Computed values

| Formula | Case | Method | Remark | ZPVE correction to the diffusion activation energy [eV] |
|---|---|---|---|---|
| an extra O atom in amorphous W4N | mean over cells | r2SCAN | not checked against measurements; a site's energy may be too low, if the glass itself settled; a most stable site has a host atom moved to another place, and a lower one may have been missed; the glass itself settled at a site, which makes this unsure; a cell of the glass isn't fully settled; the settled glass's own saddles weren't calculated, which makes the barrier unsure; the search's rougher settings may have chosen the wrong site or path; a learned potential made the glass | -0.02 |